Calculated properties

r²SCAN+rVV10 predicts that H2O adsorbed on α-cristobalite SiO2(101) with 4.9 Si-H per nm² (coverage 0.61 per nm², intact) has a shortest hydrogen bond (O-H···O, from the adsorbate's H to the acceptor) of 2.09 Å and a largest change in O-H bond length on adsorption of 0.005 Å.